First-principles data

Q: What does PBE+D3(BJ) give for a neutral vacancy on the Bi sublattice (VBi) (5-fold site) in beta-BiI (24-atom cell, Bi-rich) (remark: doubtful)?
A: The formation energy is 1.12 eV.

Q: What does PBE give for the (010) surface of Sr2PdZnSi6 (space group Cm) (8.8 Å film) (remark: doubtful)?
A: The density of states within about 0.2 eV of the Fermi energy is 0.325 states/eV per atom.

Task: estimate the PBE result for the ordered Mg2Si0.5Ge0.5(101) surface (space group P4/mmm) (3.6 Å film).
Answer: valence band maximum below the vacuum level 3.55 eV

Task: estimate the LDA (VWN) result for the (001) surface of osbornite (TiN) (10.6 Å film) (remark: doubtful: it includes the strain energy of another functional's geometry).
Answer: surface energy γ 1.76 J/m2

Q: What does PBEsol give for a neutral As antisite on the Al site (AsAl) (next to 1 As and 3 Sb) in ordered AlAs0.5Sb0.25P0.25 (space group R3m) (32-atom cell) (remark: doubtful)?
A: The net spin magnetisation per cell is 0.204 μ_B and the largest local spin magnetic moment μ_spin is 0.061 μ_B.

Task: estimate the PET-OMAD-S+D3(BJ) (machine-learned potential) result for a sheet of BiSbS3 (space group C2/m) (1 layer).
Answer: cleaving energy 0.55 J/m2

Task: estimate the HSE06@PBE result for a sheet of BN.
Answer: valence band maximum below the vacuum level 6.62 eV

Task: estimate the PBE result for PdZnAl4 (space group I422).
Answer: minimum optical phonon frequency ω_min at the Γ point (imaginary modes negative) 110.2 cm⁻¹

Q: What does PBE give for As substituting for Si (next to 3 Hf and 6 Rh) in Hf3Rh3Si2Ge (space group P3) (1 in 6) (remark: doubtful: it includes the strain energy of another functional's geometry)?
A: The substitution energy is 0.55 eV.

Q: What does rev-vdW-DF2 give for a sheet of PbSeO3 (space group P21/m) (2 layers)?
A: The cleaving energy is 0.83 J/m2.

Q: What does PBE give for a sheet of Fe2PCl (space group P4mm) (2 layers) (remark: doubtful)?
A: The E_vac − EF is 4.14 eV.

Q: What does r2SCAN give for the monoclinic Cu2GeS3(010) surface (16.7 Å film)?
A: The average distance from each atom to its closest neighbor is 2.235 Å, the z_max − z_min of the slab's atomic positions is 15.45 Å and the minimum atomic pair distance r_min is 2.174 Å.

Q: What does MACE-MPA-0 (machine-learned potential) give for Cd4HfSnO8 (space group P2/m)?
A: The B0 is 132 GPa.

Q: What does PBEsol give for V2CSi (space group R-3m)?
A: The cell parameter a is 2.865 Å and the c lattice constant is 19.00 Å.

Q: What does PBEsol give for a (10-10) film of GaP (about 10 Å thick, with As for the outermost P)?
A: The valence band maximum below the vacuum level is 4.76 eV.

Q: What does PBEsol give for ordered In0.6Al0.2Ga0.2N (space group Cm)?
A: The density ρ is 6.293 g cm⁻³, the average distance from each atom to its closest neighbor is 1.986 Å, the cell parameter a is 11.21 Å, the lattice constant b is 3.353 Å, the c lattice constant is 8.255 Å and the β (conventional cell) is 119.6 deg.

Q: What does PBE give for a neutral vacancy on the Ca sublattice (VCa) in CaGa2 (space group P6_3/mmc) (24-atom cell)?
A: The density of states within about 0.4 eV of the Fermi energy is 0.253 states/eV per atom.

Q: What does PBEsol give for cubic perovskite CsCaBr3?
A: The theoretical bandgap energy is 4.21 eV.

Task: estimate the PBEsol result for a neutral vacancy on the Si sublattice (VSi) (site 2 of 2) in α-Si3N4 (28-atom cell).
Answer: net spin magnetisation per cell 3.999 μ_B

Q: What does PET-OMat-S (machine-learned potential) give for Cs2SnICl5 (space group I4mm)?
A: The θD from elastic constants is 111.2 K.

In experiments on Si (Fd-3m), the longitudinal speed of sound is 8.43 km/s (approximate, anisotropic), the transverse speed of sound is 5.39 km/s (single crystal) and the Debye temperature is 640 K (bulk value).
Q: What does PET-OMat-S (machine-learned potential) give for Si-I?
A: The polycrystalline longitudinal elastic wave velocity vl is 8.528 km/s, the vt (polycrystal) is 5.118 km/s and the θD from elastic constants is 616.7 K.

Task: estimate the PBEsol result for a W-for-Mo substitution (WMo) in MoCo2 (space group I4_1/amd) (under -1.2% of biaxial strain in the (001) plane, 1 in 8).
Answer: density of states within about 0.4 eV of the Fermi energy 1.573 states/eV per atom, near-EF spin polarization -12.85 %, net spin magnetisation per cell 7.869 μ_B and largest local spin magnetic moment μ_spin 0.457 μ_B

Q: What does LDA give for a sheet of BiSbTe3 (space group Cm) (1 layer) (remark: doubtful)?
A: The electron affinity (EA) is 3.81 eV.

Q: What does PBE+D3(BJ) give for a (010) film of Ga (about 12 Å thick, with As for the outermost Ga)?
A: The E_vac − EF is 4.65 eV.